Calculated properties

| formula | space group | case | method | result |
|---|---|---|---|---|
| ordered Hf$_{0.5}$Zr$_{0.5}$Se$_{2}$ | - | 2D form | GGA-PBEsol | ionization energy 5.5 eV |
| AlIn$_{2}$P$_{3}$ | P-3m1 | - | PET-OMat-S (machine-learned potential) | volume 19 Å³ per atom |